Simulation summary

Q: What does HSE06 give for an Al–S defect pair (Al(Ge)–S(Ge)) in diamond-cubic Ge (space group Fd3̄m) (at the measured lattice, charge 0, spin 1/2, about C3v symmetry, nucleus: Ge with 4 Ge at 2.45 Å, 6.1 Å from the atom with the most spin, mean of 6 alike) (remark: the cell is far too small for this state; sensitive to the k-mesh; the isotropic part lacks core polarization)?
A: The a_iso(⁷³Ge) is -16.7 MHz and the b(⁷³Ge) (hyperfine tensor with A∥ = a + 2b) is -0.43 MHz.